Simulation summary

RbHg2In4 (space group Cmmm) by r2SCAN+rVV10 -> shear modulus 10 GPa, Young's modulus 28 GPa
Ba3Al3N5 (space group C2/c) by r²SCAN -> shear modulus 32 GPa, Young's modulus 85 GPa
Ra8In8O19 (space group Cm) by r²SCAN -> shear modulus 40 GPa, Young's modulus 103 GPa
MgGa2Te2S2 (space group P-3m1) by r2SCAN+rVV10 -> shear modulus 20 GPa, Young's modulus 51 GPa
DyMoO4Br (space group P-1) by r²SCAN -> shear modulus 21 GPa, Young's modulus 52 GPa
B11 ZrAg (space group P4/nmm) by r²SCAN -> shear modulus 51 GPa, Young's modulus 133 GPa
UNi4Al (space group F-43m) by LDA -> shear modulus 70 GPa, Young's modulus 188 GPa
Tm3Pd4Ge4 (space group Immm) by r²SCAN -> shear modulus 65 GPa, Young's modulus 167 GPa
Pa2Co6B (space group Fm-3m) by r²SCAN -> shear modulus 60 GPa, Young's modulus 165 GPa
Na7Tl (space group Fm-3m) by r²SCAN -> shear modulus 4 GPa, Young's modulus 10 GPa
SmPtGe2 (space group Immm) by r²SCAN -> shear modulus 63 GPa, Young's modulus 161 GPa
SrPrAl3O7 (space group Cmm2) by r²SCAN -> shear modulus 61 GPa, Young's modulus 156 GPa
ThOSe (space group P4/nmm) by r2SCAN+rVV10 -> shear modulus 67 GPa, Young's modulus 171 GPa
Cu5FeO8 (space group F-43m) by r2SCAN+U -> shear modulus 62 GPa, Young's modulus 166 GPa
Ba (space group Im-3m) by r2SCAN+rVV10 -> shear modulus 6 GPa, Young's modulus 15 GPa; vs experimental value: shear modulus = 4.86 GPa (A2, 298 K), Young's modulus = 12.8 GPa (bcc, 300 K, annealed)
SrZn(OH)4·H2O (space group P-1) by r2SCAN+rVV10 -> shear modulus 13 GPa, Young's modulus 34 GPa
PbCr2SeO8 (space group Cmmm) by r2SCAN+U -> shear modulus 99 GPa, Young's modulus 254 GPa
ZnMnGa4Se8 (space group P-4) by r2SCAN+rVV10 -> shear modulus 25 GPa, Young's modulus 63 GPa
GeAs2 (space group Pbam) by r2SCAN+D4 -> shear modulus 17 GPa, Young's modulus 43 GPa
CaMgBi (space group P4/nmm) by r2SCAN+rVV10 -> shear modulus 18 GPa, Young's modulus 47 GPa
Ti8C2N3 (space group R-3m) by r²SCAN -> shear modulus 116 GPa, Young's modulus 292 GPa
Dy2ZrS5 (space group Pnma) by r²SCAN -> shear modulus 49 GPa, Young's modulus 125 GPa
Dy4AsS3 (space group Pm-3m) by r²SCAN -> shear modulus 57 GPa, Young's modulus 144 GPa
BiCu3Ni4O12 (space group Im-3) by r²SCAN -> shear modulus 96 GPa, Young's modulus 251 GPa
Sb2SeCl (space group R-3m) by r2SCAN+rVV10 -> shear modulus 14 GPa, Young's modulus 35 GPa
Ge2N3H (space group Cmc2_1) by r²SCAN -> shear modulus 69 GPa, Young's modulus 157 GPa
Pd5AlI2 (space group I4/mmm) by r2SCAN+rVV10 -> shear modulus 26 GPa, Young's modulus 65 GPa
Sc4PtGe3 (space group Pmm2) by r²SCAN -> shear modulus 50 GPa, Young's modulus 129 GPa
In3AlN4 (space group Pmn2_1) by r²SCAN -> shear modulus 71 GPa, Young's modulus 185 GPa
Ni4FeS4 (space group P4mm) by r²SCAN -> shear modulus 36 GPa, Young's modulus 91 GPa
In5P3S3 (space group Cm) by r²SCAN -> shear modulus 22 GPa, Young's modulus 57 GPa
Hg2Cd2ZnTe5 (space group C2) by r²SCAN -> shear modulus 16 GPa, Young's modulus 42 GPa